DFT results

Crystal & Space group & System & Theory & Remark & Result \\
\hline
SrRu2GeAs & I4mm & Fe substituting for Ru, 1 in 10 & r2SCAN+rVV10 & - & density of electronic states g(E) within roughly 0.4 eV on either side of the Fermi level 0.505 states/eV per atom \\
rhombohedral cesium strontium bromide (10$\bar{1}$1) & R$\bar{3}$ & film thickness 13.4 Å & BLYP & - & electron affinity χ 1.04 eV \\
tetragonal ZnInAlTe$_{4}$ & I$\bar{4}$ & Pb replacing In (Pb$_\text{In}$), 1 out of 8 & r2SCAN+rVV10 & doubtful: the moment doesn't fit the electron count, so bands are partly filled on this k-mesh & net μ$_{spin}$ per cell 0.750 Bohr magnetons; largest local magnetic moment (spin contribution) 0.089 Bohr magnetons \\
RhGaSb & F-43m & neutral Rh-on-Sb antisite, 24-atom cell, from the pure elements & revTPSS & doubtful: it includes the strain energy of another functional's geometry & ΔE$_{f}$ 1.45 eV \\
BaCaCdAs2 & Cmc21 & (110) surface, 8.6 Å film & DFT-PBEsol & - & surface energy 0.88 J/m² \\
A15 Nb3Pt & Pm-3n & Ca substituting for Nb, 1 in 24 & hybrid DFT (HSE06) & - & density of electronic states g(E) within roughly 0.4 eV on either side of the Fermi level 0.710 states/eV per atom \\
orthorhombic Ti$_{2}$NbB$_{4}$ & Immm & neutral vacancy on the Nb sublattice (V$_\text{Nb}$), 35-atom supercell, referenced to the pure elements & hybrid DFT (HSE06) & doubtful: it includes the strain energy of another functional's geometry & ΔE$_{f}$ 5.83 eV \\
trigonal Na$_{2}$H$_{6}$PtO$_{6}$ & P$\bar{3}$ & 2D slab, 1 ML & r2SCAN+D3(BJ) & - & electron affinity χ 1.60 eV \\
orthorhombic NaScP$_{2}$S$_{6}$ & Fdd2 & Bi replacing S (Bi$_\text{S}$) (site 2 of 3), 1 out of 24 & hybrid DFT (HSE06) & - & unit-cell parameter a 8.316 Å; unit cell dimension b 11.48 Å; length of lattice vector c 21.98 Å; mean shortest interatomic distance from the doping site 2.584 Å; per-atom volume change ΔV/V$_{0}$ 0.967 % \\
orthorhombic ordered Ge$_{0.4}$Si$_{0.6}$C & Imm2 & 2D slab, 1 ML & hybrid DFT (HSE06) & - & density of electronic states g(E) within roughly 0.2 eV on either side of the Fermi level 0.091 states/eV per atom \\
monoclinic TiAgIn & C2/m & - & DFT (r2SCAN) & - & minimum interatomic distance 2.782 Å \\
orthorhombic Sr$_{2}$Au$_{4}$InSn$_{3}$ & C222 & Ga replacing Au (Ga$_\text{Au}$) (site 2 of 3), 1 out of 12 & mBEEF & - & density of electronic states g(E) within roughly 0.4 eV on either side of the Fermi level 0.360 states/eV per atom \\
ZrAg$_{4}$ & - & film with its surfaces parallel to the (110) planes, approximately 14 Å thick, {210} in cubic notation & DFT (r2SCAN) & - & work function φ 4.39 eV \\
orthorhombic Y$_{3}$Pt$_{2}$Si$_{3}$ (110) & Cmcm & film thickness 7.8 Å & hybrid DFT (HSE06) & - & calculated VBM–CBM gap 0.00 eV \\
monoclinic WMo$_{2}$S$_{3}$Te$_{3}$ & Cm & - & DFT (LDA) & - & m$_{h}$* (harmonic average over directions) 0.965 mₑ \\
tetragonal Mg$_{4}$PbP$_{2}$As$_{2}$ & P4/mmm & - & DFT (r2SCAN) & - & unit-cell parameter a 4.393 Å; length of lattice vector c 11.47 Å \\